DFT results

With HSE06+D3(BJ), we obtain for Ge3S4Se2 in P3m1, No. 156 a mean atomic volume of 20 Å^3/atom.